Computed values

formula & space group & system & method & remark & result \\
\hline
lithium yttrium rhodium antimonide LiYRhSb & F$\bar{4}$3m & - & PBEsol on HSE06 bands+SOC & - & μ$_n$ (directional avg., T = 300 K) 143.8 cm² V⁻¹ s⁻¹; orientation-averaged mobility of holes at 300 K 202.0 cm² V⁻¹ s⁻¹ \\
intermetallic Ta$_2$W$_2$Ru & C2/m & - & r²SCAN & - & mean distance d$_{avg}$ of the 8 nearest atoms from the Ru site 2.761 Å \\
intermetallic IrRhZnSn & F$\bar{4}$3m & - & HSE & - & formation energy per atom -0.50 eV atom⁻¹ \\
MnCoPtNi & Pmmm & -1.5% biaxial strain in the (001) plane & r²SCAN & - & DOS within ~0.2 eV of E$_F$ 0.534 states/eV per atom; average v$_F$ 5.132 10⁵ m/s; spin polarization around the Fermi energy -33.07 %; largest atomic spin magnetic moment 3.804 μB; total energy per atom referenced to zero strain 3.992 meV/atom; mean biaxial stress (tension positive) -3.401 GPa \\
strontium aluminum arsenide Sr$_3$Al$_2$As$_4$ & C2/c & +1.5% biaxial strain in the (100) plane, other dimensions held & GGA-PBEsol & - & total energy per atom referenced to zero strain 4.204 meV/atom; mean biaxial stress (tension positive) 1.644 GPa \\
Ti5MoCo4 & P4/mmm & +0.75% biaxial strain in the (110) plane & MACE-MPA-0 (machine-learned potential) & - & total energy per atom referenced to zero strain 0.934 meV/atom; mean biaxial stress (tension positive) 1.429 GPa \\
Cu$_2$ZnSnSe$_3$S & Cm & - & GGA-PBEsol & without LO-TO splitting & highest-frequency Γ mode without LO–TO splitting 305 cm⁻¹ \\
ordered Cd$_{0.5}$Hg$_{0.5}$Te & Pmn2$_1$ & - & HSE & - & formation energy referenced to the P42/mnm phases of CdTe and HgTe -0.390 meV/atom \\